Calculated properties

Formula & Symmetry & System & Theory & Remark & Result \\
\hline
PdSr2O4 & Pbam & nitrogen at the oxygen position (next to 1 Pd), 1 in 16 & r2SCAN+rVV10 & - & net spin moment of the cell 1 μB; largest spin moment on one atom 0.683 μB \\
Al3Ga2O8 & C2/m & (100) face, 4.5 Å film & r2SCAN+D3(BJ) & - & density of states within about 0.2 eV of the Fermi level 0.667 states/eV per atom \\
HgZn2Se3 & P3m1 & Fe substituting for Zn (site 4 of 4), 1 in 12 & DFT-LDA & doubtful: it includes the strain energy of another functional's geometry & substitution energy 1.91 eV \\
chalcopyrite CuGaSe2 & I-42d & Hf substituting for Ga, 25% Hf & DFT (PBEsol) & doubtful & net spin moment of the cell 0.100 μB; largest spin moment on one atom 0.038 μB \\
RbLiZnO2 & C2/m & - & r2SCAN meta-GGA & - & calculated smallest direct gap 2.822 eV \\
BiPd7Te2 & I4/mmm & - & r2SCAN+SOC & doubtful: it includes the strain energy of another functional's geometry & energy of formation -0.22 eV per atom \\
Sn3Ge4Si5 & Pm & - & r2SCAN meta-GGA & - & density of states within about 0.4 eV of the Fermi level 0.040 states/eV per atom \\
Ga5NPAs3 & Imm2 & (010) face, 7.6 Å film & HISS & - & ionization potential 5.45 eV \\
Al3PdMg3Ge2 & P-62m & (10-10) face, 11.7 Å film & MS-PBEl & - & calculated band gap 0.00 eV \\
GaIn2Sc2N5 & Immm & (010) face, 6.8 Å film & DFT (PBEsol) & - & ionization potential 4.23 eV \\
Ga2InB2N5 & P1 & - & MS0 & - & mean electron mass 0.29 electron masses \\
Cu3Ni2Co3 & R3m & - & PET-OMat-S (machine-learned potential) & - & shear modulus (Hill average) 77.75 GPa; Young's modulus (Hill average) 203.2 GPa; elastic constant C11 314.5 GPa; elastic constant C12 125.7 GPa; elastic constant C13 94.32 GPa; elastic constant C33 320.4 GPa \\